{"formula": "Pd8NbTa2", "sg": "C2/m", "xc": "r2SCAN", "absorption of a small sphere in water (400 to 700 nm) [μm²/μm³]": 9.4, "absorption of a small sphere in water (700 to 1350 nm) [μm²/μm³]": 3.9}